- HfSe2, sheet, +2% biaxial strain in its plane: DFT-PBEsol electron affinity 4.96 eV
- In2NP (P-4m2): DFT (LDA) lowest optical phonon at the zone centre (negative if imaginary) 86.50 cm⁻¹
- ordered Mo0.5W0.5Te2 (P-6m2, #187): DFT (LDA) electron effective mass 0.41 electron masses
- cesium gallium telluride (CsGaTe2) (C2/c, #15), biaxially strained by -3% in the (010) plane: HSE06@PBE computed smallest direct gap 2.254 eV
- Sc2Al2C2Si (R3m, #160): DFT-PBEsol volume 16.0 Å³ per atom
- silver indium antimonide (AgInSb2) (C2/m, #12): DFT (r2SCAN) density of states within about 0.2 eV of the Fermi level 0.483 states/eV per atom, mean Fermi velocity 9.752 10⁵ m/s
- ScSbSe2Te (R3m, #160): DFT (LDA) bulk modulus 40 GPa
- CsLiCdF4 (P4/mmm): r2SCAN+rVV10 volume 19.2 Å³ per atom
- Li4TiCrO6 (C2): PBE+U magnetic moment 0.17 μB per atom
- Ge2Sb4SeTe7 (Cm, #8), ε_[010] = -0.8%, uniaxial: r2SCAN+rVV10 longest distance from Te to its first shell of neighbours 3.327 Å, mean transverse strain 0.279 %
- CoCu intermetallic (P-6m2, #187): WC density of states within about 0.2 eV of the Fermi level 0.910 states/eV per atom, mean Fermi velocity 3.484 10⁵ m/s, spin polarisation near the Fermi level -64.06 %, largest spin moment on one atom 1.637 μB
- CsLaBi intermetallic (I4/mmm, #139): LAK (remark: doubtful: it includes the strain energy of another functional's geometry) formation energy -0.66 eV per atom
- RuCoAg2 (Fm-3m): DFT-PBEsol density of states within about 0.2 eV of the Fermi level 1.158 states/eV per atom, mean Fermi velocity 2.734 10⁵ m/s, spin polarisation near the Fermi level -68.12 %, largest spin moment on one atom 1.887 μB
- La2CuAl (P4/mmm), -1% uniaxial strain along [001]: PET-OMAD-S (machine-learned potential) (remark: doubtful: it relaxed to a cell whose proportions differ from the given one's by over 8%) volume 24.0 Å³ per atom
- CaBi2Pb intermetallic (P4/mmm, #123), ε_[100] = -0.5%, uniaxial: DFT-PBEsol computed band gap 0.00 eV
- SnSiO4 (C2): DFT (r2SCAN) (remark: doubtful: it includes the strain energy of another functional's geometry) formation energy -2.23 eV per atom
- copper zinc aluminum antimonide (CuZnAlSb2) (Pmmm, #47): DFT-PBE volume 21.8 Å³ per atom
- Ni3Pd (P-6m2): revPBE density of states within about 0.2 eV of the Fermi level 2.002 states/eV per atom, mean Fermi velocity 1.979 10⁵ m/s, spin polarisation near the Fermi level -80.91 %, largest spin moment on one atom 0.760 μB
- sodium lanthanum tin oxide (NaLaSn2O6) (I-42m, #121), biaxially strained by -1% in the (110) plane: DFT-PBEsol volume 12.7 Å³ per atom
- GeSb2Se4 (I-4m2, #119): vdW-DF-C09 volume 26.4 Å³ per atom
- ordered Ge0.5Si0.5O2 (P21/c, #14), ε_[100] = -0.5%, uniaxial: DFT-PBE longest distance from O to its first shell of neighbours 1.911 Å, mean transverse strain 0.128 %
- GeSi5N8 (Pm), +2% biaxial strain in the (001) plane: HSE06@PBE computed smallest direct gap 5.527 eV
- potassium tin chloride (K2SnCl6) (Fm-3m, #225), [110] axis strained by +2.4%, remaining dimensions unchanged: PW91 computed smallest direct gap 2.474 eV
- scandium yttrium oxide (ScYO3) (R3c, #161), [0001] axis strained by -2.25%, remaining dimensions unchanged: DFT (r2SCAN) mean distance to the nearest neighbour 2.095 Å, shortest distance from O to its first shell of neighbours 2.062 Å, longest distance from O to its first shell of neighbours 2.358 Å